Computed values

DFT-r2SCAN run on monoclinic MgHfZr2N4 in P2/m, no. 10 finished: CIE L* = 73, a* = 6, yellowness (b*) = 64, chroma (C*ab) = 64
DFT-r2SCAN run on triclinic CaCuP2O7 in P-1, no. 2 finished: elastic stiffness C44 = 30.6 GPa, elastic stiffness C55 = 44.7 GPa, elastic stiffness C66 = 60.2 GPa, elastic stiffness C14 = 7.1 GPa, elastic stiffness C15 = -26.7 GPa, elastic stiffness C16 = 3.6 GPa
r²SCAN+rVV10 run on monoclinic CeYBr5 in P2_1/m, no. 11 finished: electron density-of-states effective mass = 8.4 m0, effective conduction band density of states (300 K) = 6.2e+20 per cm³, energy of the next same-spin conduction band above the lowest conduction band = 0.01 eV, E_CBM(opposite spin) − E_CBM = 0.15 eV, valence-band hole effective mass = 5.3 m0, hole density-of-states effective mass = 5.3 m0
DFT-r2SCAN run on orthorhombic Na2Ba4Mo2O11 in Amm2, no. 38 finished: electric field gradient Vzz at Ba = -7.33 ×10²¹ V/m², Ba quadrupolar asymmetry parameter ηQ = 0.75, Ba quadrupolar coupling magnitude = 41.8 MHz, maximum barium nuclear quadrupole resonance (NQR) frequency = 22.8 MHz